Task: estimate the WC result for monoclinic ZrBi3AuNa2S8 (C2/m, #12).
Answer: effective mass of electrons 0.24 m₀

Q: What does WC give for NiAu (Pm-3m) (on the lattice of PdAu)?
A: The density of electronic states g(E) within roughly 0.2 eV on either side of the Fermi level is 1.576 states/eV per atom, the average electron speed at the Fermi level is 2.004 10⁵ m/s, the spin polarization ratio near the Fermi energy is -70.60 % and the largest atomic spin magnetic moment is 0.357 μ_B.

Task: estimate the DFT (r2SCAN) result for tetragonal intermetallic WIrCu (I4mm, #107).
Answer: mean atomic volume 14.1 Å3/atom

Q: What does WC give for CrGa (Fd-3m) (on the lattice of CrAl)?
A: The largest atomic spin magnetic moment is 1.606 μ_B.